{"compound": "zinc-blende GaAs", "space_group": "F-43m", "system": "P on Ga's site, charge +1, spin 1/2, about C3v symmetry, nucleus: As with 4 Ga at 2.45 Å, 7.99 Å from the atom with the most spin, mean of 6 alike", "method": "r2SCAN on HSE06 geometries", "remark": "rough, as it's sensitive to the k-mesh", "quadrupole coupling eQVzz/h of ⁷⁵As [MHz]": 5.53}